DFT results

(11-20)-oriented NiAs-type CrSb surface, film 8.0 angstroms in thickness / DFT-LDA / net magnetization 1.51 Bohr magnetons per atom
(001)-oriented B20 PtAl surface, film 4.9 angstroms in thickness / r2SCAN meta-GGA / N(E) within ~0.2 eV of E_F 0.367 states/eV per atom